Calculated properties

* HfTeH2(11-20) slab (space group No. 160), 8.9 Å thick layer: r2SCAN VBM depth below vacuum 5.0 eV
* Al(110) slab (space group No. 139), 22.0 Å thick layer: PET-OMAD-S (machine-learned potential) (remark: doubtful) γ_surf 1.1 J m⁻² [observed: Al (Fm-3m): mean surface energy = 0.98 J/m²]
* Ag2KPSe4 (space group No. 121): r2SCAN+rVV10 harmonic mean of the directional hole effective masses 0.424 m_e
* TiAl2PbO6(001) slab (space group No. 15), 8.3 Å thick layer: HSE06 γ_surf 1.0 J m⁻²
* Au2Ca3Sr4(010) slab (space group No. 12), 8.3 Å thick layer: BEEF-vdW (remark: doubtful: it includes the strain energy of another functional's geometry) γ_surf 0.5 J m⁻²
* Hf2Sn2S3Se5 (space group P3m1), neutral Sn-on-Hf antisite (site 1 of 2), 36-atom cell, from the pure elements: r2SCAN+D3(BJ) E_form 4.1 eV
* CoHfYAs2 (space group No. 186), neutral As antisite on the Hf site (AsHf), 30-atom host supercell: r2SCAN average displacement of first-nearest-neighbor atoms away from the defect site 0.013 Å, maximum host-atom displacement Δr_max 0.111 Å
* Cs2GeAs2 (space group No. 72), neutral Ge monovacancy (VGe), 30-atom host supercell: HISS calculated largest gap near E_F 0.442 eV, calculated electronic gap between occupied and empty levels 0.064 eV, net μ_spin per cell 4 Bohr magnetons, max. atomic spin moment m_s 0.486 Bohr magnetons
* Ca2BiF (space group P21/c), (110) surface, 10.6 Å film: LDA VBM depth below vacuum 4.1 eV
* Ni3Ir8(001) slab (space group No. 12), 9.3 Å thick layer: MS0 work function Φ 4.7 eV
* Ni5Nb (space group No. 216): HSEsol DOS near E_F (about ±0.4 eV) 0.473 states/eV per atom
* RbScCr2O8 (space group C2/m), neutral H interstitial, 48-atom cell: DD-RSH-CAM (remark: doubtful) calculated largest gap near E_F 5.280 eV